{"formula": "Cr(CO)6 adsorbed on α-quartz SiO2(0001) with 9.7 geminal silanols per nm²", "case": "coverage 0.70 per nm², intact", "xc": "r2SCAN+rVV10", "closest-contact distance between adsorbate O and surface Si atoms not bonded to each other [Å]": 3.40}